Compound	Space group	System	Functional	Remark	Result
HfTi2N3	P-1	neutral Hf-on-Ti antisite (site 2 of 2), 24-atom cell	r²SCAN	-	electronic DOS in a window of about ±0.4 eV centered on the Fermi energy 0.396 states/eV per atom
ScFeGe	I4/mmm	Si substituting for Ge, 1 in 10	r²SCAN	doubtful: it relaxed to a cell whose proportions differ from the given one's by over 8%	electronic DOS in a window of about ±0.4 eV centered on the Fermi energy 0.726 states/eV per atom; spin polarisation in the vicinity of the Fermi level -25.05 %; total spin moment per cell 23.67 Bohr magnetons; maximum spin magnetic moment on a single atom 2.787 Bohr magnetons
ScGe	Cmcm	-	LDA	-	electronic DOS in a window of about ±0.4 eV centered on the Fermi energy 0.508 states/eV per atom
ZnCu2GeS2Te2	Fmm2	Bi-on-Ge substitution, 1 in 4	HSE06	-	electronic DOS in a window of about ±0.4 eV centered on the Fermi energy 0.189 states/eV per atom
Ga3NiY3Si2	P31m	neutral Si-on-Ga antisite defect, 27-atom cell	r²SCAN	-	electronic DOS in a window of about ±0.4 eV centered on the Fermi energy 0.417 states/eV per atom
Bi2Ti2Sr2OF2	Fmmm	-	HSE12	-	electronic DOS in a window of about ±0.4 eV centered on the Fermi energy 0.241 states/eV per atom
YNiIn	P-62m	-	optPBE-vdW	-	electronic DOS in a window of about ±0.4 eV centered on the Fermi energy 0.711 states/eV per atom
Mg3Pt12Au	P4/mmm	-	HSE06	-	electronic DOS in a window of about ±0.4 eV centered on the Fermi energy 0.631 states/eV per atom
BaOsFeO6	P312	neutral F interstitial, 27-atom cell	optB88-vdW	doubtful	electronic DOS in a window of about ±0.4 eV centered on the Fermi energy 0.379 states/eV per atom; spin polarisation in the vicinity of the Fermi level -37.81 %; total spin moment per cell 3.531 Bohr magnetons; maximum spin magnetic moment on a single atom 2.709 Bohr magnetons
ScMg7	I4/mmm	neutral Mg-on-Sc antisite defect, 72-atom cell	AM05	-	electronic DOS in a window of about ±0.4 eV centered on the Fermi energy 0.552 states/eV per atom
IrPt3Sb8	R-3	neutral He interstitial, 24-atom cell	r2SCAN+SOC	-	electronic DOS in a window of about ±0.4 eV centered on the Fermi energy 0.347 states/eV per atom
Ag2Pd9Nb	P4/mmm	-	HSE06	-	electronic DOS in a window of about ±0.4 eV centered on the Fermi energy 0.495 states/eV per atom
rock-salt AlP	Fm-3m	-	LDA	doubtful	electronic DOS in a window of about ±0.4 eV centered on the Fermi energy 0.315 states/eV per atom
rhombohedral BiBaO3	-	Pb-on-Bi substitution (site 1 of 2), 1 in 6	PBEsol	-	electronic DOS in a window of about ±0.4 eV centered on the Fermi energy 0.115 states/eV per atom
In3Pt12Rh	P4/mmm	-	r²SCAN	-	electronic DOS in a window of about ±0.4 eV centered on the Fermi energy 0.877 states/eV per atom
AgPdPtMg	Pmmm	neutral Pd-on-Pt antisite defect, 32-atom cell	HSE06	-	electronic DOS in a window of about ±0.4 eV centered on the Fermi energy 0.272 states/eV per atom